First-principles data

r²SCAN predicts that Fe<sub>2</sub>Co<sub>2</sub>Ni<sub>2</sub>GaAl in P-4m2 has an electrons per atom (filled shells, Ga 4s) of 1.3, a band centre from the Fermi level (filled shells, Ga 4s) of -8.04 eV, an electrons per atom (filled shells, Ga 4p) of 2.9, a band centre from the Fermi level (filled shells, Ga 4p) of -4.31 eV, an electrons per atom (filled shells, Al 3p) of 2.8 and a band centre from the Fermi level (filled shells, Al 3p) of -4.20 eV.
r²SCAN+U predicts that Fe<sub>2</sub>Pd(P<sub>2</sub>O<sub>7</sub>)<sub>2</sub> in P2<sub>1</sub>/c has a nearest neighbours (P–O) of 1.49 Å, a nearest neighbours (Fe–O) of 1.93 Å and a nearest neighbours (Pd–O) of 2.01 Å.
r²SCAN predicts that TlIn<sub>5</sub>S<sub>8</sub> in Cm has a volume of 24 Å³ per atom.
r²SCAN+rVV10 predicts that K<sub>3</sub>BiPu<sub>2</sub>Se<sub>6</sub> in C2/m has an electrons per atom (filled shells, Pu 5f) of 5.3, a band centre from the valence band top (filled shells, Pu 5f) of -0.59 eV, an electrons per atom (filled shells, Se 4p) of 4.7 and a band centre from the valence band top (filled shells, Se 4p) of -2.34 eV.
r²SCAN+U gives CuMgF<sub>4</sub> in I4/mcm an energy above hull of 76 meV/atom and a density of 4.37 g/cm³.
HSE06 gives C12H6N4 in C2/c a calculated least direct gap of 5.04 eV and a calculated band gap with spin-orbit coupling of 5.04 eV.
r²SCAN gives NaBrO4·H2O in C2/c an elastic constant (C44) of 8.1 GPa, an elastic constant (C55) of 10.1 GPa, an elastic constant (C66) of 9.6 GPa, an elastic constant (C15) of -1.9 GPa, an elastic constant (C25) of -4.3 GPa and an elastic constant (C35) of -1.8 GPa.
r²SCAN gives La<sub>3</sub>ZnGe in P-1 a states at the Fermi level per eV per atom of its element (La 5d) of 0.92, a states at the Fermi level per eV per atom of its element (La 4f) of 0.094, a states at the Fermi level per eV per atom of its element (Zn 3d) of 0.012, a states at the Fermi level per eV per atom of its element (Ge 4s) of 0.016 and a states at the Fermi level per eV per atom of its element (Ge 4p) of 0.24.
r²SCAN+rVV10 gives NH<sub>4</sub>HF<sub>2</sub> in Pmna a formation energy of -1.2 eV per atom. Experimentally, NH4HF2 (Pmna) has a formation enthalpy of -191.9 kcal/mol (solid, single crystal, 298 K).
r²SCAN+rVV10 gives C<sub>18</sub>H<sub>34</sub>N<sub>4</sub>O<sub>10</sub>U in P-1 an electrons per atom (filled shells, U 5f) of 2.6, a band centre from the valence band top (filled shells, U 5f) of -2.04 eV, an electrons per atom (filled shells, C 2p) of 3.0, a band centre from the valence band top (filled shells, C 2p) of -3.99 eV, an electrons per atom (filled shells, O 2p) of 4.4 and a band centre from the valence band top (filled shells, O 2p) of -3.29 eV.
r²SCAN gives NaLa(CO3)2 in Pmc21 a mean Bader basin volume (Na) of 8.1 Å³, a mean Bader basin volume (La) of 17.6 Å³, a mean Bader basin volume (C) of 3.3 Å³ and a mean Bader basin volume (O) of 14.5 Å³.
r²SCAN gives YInWO<sub>6</sub> in P4<sub>2</sub>nm a shear modulus of 73.9 GPa, a Young's modulus of 195 GPa, a Poisson ratio of 0.32, a density of 6.90 g/cm³, a hydrostatic bulk modulus of 181 GPa and a universal anisotropy index of 1.7.